Computed values

Formula, Space group, System, Method, Remark, Transverse orbital magnetoresistance Δρ/ρ at Bλ = 100 T nm (averaged over three axes) [%], Transverse orbital magnetoresistance Δρ/ρ at Bλ = 1000 T nm (averaged over three axes) [%], "Longitudinal orbital MR (three-axis average, field × mean free path = 100 T nm) [%]", "Longitudinal orbital MR (three-axis average, field × mean free path = 1000 T nm) [%]"
PtBi2, Pbca, "r2SCAN structure, axes a < b < c", HSE06 + Boltzmann transport with a constant mean free path, "not checked against measurements; without dispersion, so weakly bound layers or chains may lie too far apart", 4.6, 120, 1.8, 24
YPd2Si, Pnma, "r2SCAN structure, axes c < b < a", LAK + Boltzmann transport with a constant mean free path, not checked against measurements, 2.4, 65, 1.0, 18
orthorhombic Lu3Cu4Si4, "Immm, No. 71", "r2SCAN structure, axes a < b < c", PBEsol + Boltzmann transport with a constant mean free path, not checked against measurements, 1.3, 36, 0.44, 6.7
LiRhIn2, Fm-3m, r2SCAN structure, r2SCAN+SOC + Boltzmann transport with a constant mean free path, not checked against measurements, 0.40, 15, 0.21, 9.8
orthorhombic LuRuB2, "Pnma, No. 62", "r2SCAN structure, axes b < a < c", r2SCAN+SOC + Boltzmann transport with a constant mean free path, not checked against measurements, 2.8, 72, 0.96, 15
tetragonal La3Ni2B2N3, "I4/mmm, No. 139", r2SCAN structure, r2SCAN + Boltzmann transport with a constant mean free path, not checked against measurements, 2.3, 61, 0.92, 19
orthorhombic YMg4Cu, "Cmmm, No. 65", "r2SCAN structure, axes c < a < b", r2SCAN+SOC + Boltzmann transport with a constant mean free path, not checked against measurements, 8.0, 110, 4.1, 38
ZrIr3B4, P63/m, r2SCAN structure, PBEsol + Boltzmann transport with a constant mean free path, not checked against measurements, 0.82, 31, 0.53, 19
L21 Cu2ScAl, -, r2SCAN structure, HSE06 + Boltzmann transport with a constant mean free path, not checked against measurements, 0.70, 40, 0.19, 3.8
B31 NiSi, -, "r2SCAN structure, axes b < a < c", PBEsol + Boltzmann transport with a constant mean free path, not checked against measurements, 1.2, 26, 0.38, 8.7
Heusler Ni2ZrIn, Fm-3m, r2SCAN structure, HSE06 + Boltzmann transport with a constant mean free path, not checked against measurements, 1.7, 43, 1.2, 18
CaPd2P2, I4/mmm, r2SCAN structure, PBEsol + Boltzmann transport with a constant mean free path, not checked against measurements, 0.29, 14, 0.21, 12
LaCu2Si2, I4/mmm, r2SCAN structure, HSE06 + Boltzmann transport with a constant mean free path, not checked against measurements, 0.87, 25, 0.62, 20
tetragonal LaIrIn5, "P4/mmm, No. 123", r2SCAN structure, LAK + Boltzmann transport with a constant mean free path, not checked against measurements, 2.2, 46, 0.64, 12
ε-TiH2, I4/mmm, r2SCAN structure, PBEsol + Boltzmann transport with a constant mean free path, not checked against measurements, 1.3, 56, 0.68, 19
NbReSi, Ima2, "r2SCAN structure, axes c < a < b", r2SCAN + Boltzmann transport with a constant mean free path, not checked against measurements, 2.0, 64, 0.69, 15
tetragonal SrRh2Ge2, "I4/mmm, No. 139", r2SCAN structure, PBEsol + Boltzmann transport with a constant mean free path, not checked against measurements, 0.68, 19, 0.14, 4.0
hexagonal Zr4Al3, "P6/mmm, No. 191", r2SCAN structure, HSE06 + Boltzmann transport with a constant mean free path, not checked against measurements, 1.9, 56, 0.52, 13
hexagonal BaPt, "P6_3/mmc, No. 194", r2SCAN structure, r2SCAN + Boltzmann transport with a constant mean free path, not checked against measurements, 3.8, 89, 1.7, 28
tetragonal La2Ni5C3, "P4/mbm, No. 127", r2SCAN structure, PBEsol + Boltzmann transport with a constant mean free path, not checked against measurements, 4.4, 99, 1.9, 21
Rb2Au3, Immm, "r2SCAN structure, axes a < b < c", LAK + Boltzmann transport with a constant mean free path, not checked against measurements, 1.0, 23, 0.47, 8.5
orthorhombic PdSn4, "Ccce, No. 68", "r2SCAN structure, axes c < a < b", r2SCAN + Boltzmann transport with a constant mean free path, not checked against measurements, 6.1, 140, 2.4, 31
epsilon-HfH2, I4/mmm, r2SCAN structure, HSE06 + Boltzmann transport with a constant mean free path, not checked against measurements, 1.5, 70, 0.75, 23
tetragonal CaSi2, "I4_1/amd, No. 141", r2SCAN structure, PBEsol + Boltzmann transport with a constant mean free path, not checked against measurements, 2.4, 52, 0.91, 17
YCu4In, F-43m, r2SCAN structure, r2SCAN + Boltzmann transport with a constant mean free path, "not checked against measurements; its Fermi surface is small, so slight doping could change this greatly", 5.1, 280, 0.26, 2.8
h-ZrRuP, P-62m, r2SCAN structure, r2SCAN+SOC + Boltzmann transport with a constant mean free path, not checked against measurements, 2.5, 56, 1.2, 26
Ni2Ge, Pnma, "r2SCAN structure, axes b < a < c", PBEsol + Boltzmann transport with a constant mean free path, not checked against measurements, 1.2, 26, 0.77, 16
tetragonal ScNi4As2, "P4_2/mnm, No. 136", r2SCAN structure, HSE06 + Boltzmann transport with a constant mean free path, not checked against measurements, 2.7, 57, 1.1, 20
hexagonal TaCr2, "P6_3/mmc, No. 194", r2SCAN structure, HSE06 + Boltzmann transport with a constant mean free path, not checked against measurements, 1.1, 27, 0.28, 6.0
B2 PdBe, -, r2SCAN structure, r2SCAN + Boltzmann transport with a constant mean free path, not checked against measurements; the lattice has imaginary phonons at 295 K in one or more functionals, 0.71, 22, 0.079, 2.3
orthorhombic YAu, "Cmcm, No. 63", "r2SCAN structure, axes a < c < b", PBEsol + Boltzmann transport with a constant mean free path, not checked against measurements, 1.6, 43, 0.86, 18
hexagonal YNi3Ga2, "P6/mmm, No. 191", r2SCAN structure, r2SCAN + Boltzmann transport with a constant mean free path, not checked against measurements, 3.3, 91, 1.7, 32